Simulation summary

| Compound | Space group | Case | Theory | Remark | Result |
|---|---|---|---|---|---|
| CaAgP | #194 | (10-11) facet | RPBE | relaxed again to a volume 9% larger than its try's | adsorption energy of N by RPBE 0.93 eV |
| cobalt monoboride | #63 | (111) facet, slab: large | RPBE | - | adsorption energy of N by RPBE -0.02 eV; adsorption energy of O by RPBE -0.16 eV; adsorption energy of N less that of O by RPBE 0.14 eV |